compound  system  method  remark  result
clean Ta(110) surface  surface Ta atom (bonded to H and 10 Ta; level with the adsorbate-free surface's top heavy atom; one of 4 alike) beside reacted B2H6 (split into 2 × BH2 (on Ta) and 2 × H (on Ta)), coverage 0.81 per nm²  r²SCAN ΔSCF on r²SCAN+rVV10 geometries  its lab check passed, but had no case like this; other products may be lower  core-level Ta 4f7/2 binding energy (from the Fermi level, calibrated to one measured line) 22.02 eV; core-level Ta 4f7/2 binding-energy shift (relative to the substrate's own line) 0.45 eV; initial-state part of the Ta 4f7/2 shift (relative to the substrate's own line) 0.56 eV; final-state (screening) part of the Ta 4f7/2 shift (relative to the substrate's own line) -0.11 eV
bare θ-TaN(0001), ending in Ta  surface Ta atom (bonded to H and 3 N, and to C and Si of the adsorbate; 0.1 Å above the adsorbate-free surface's top heavy atom) beside reacted SiMe2(NMe2)2 (split into C4H12NSi (on Ta) and C2H6N (on Ta)), coverage 1.12 per nm²  RPBE ΔSCF on r²SCAN+rVV10 geometries  its lab check passed, but had no case like this; the surface is metastable, as it has a lower form; its calibration, in a metal, may not carry over; other products may be lower  core-level Ta 4f7/2 binding energy (from the Fermi level, calibrated to one measured line) 22.68 eV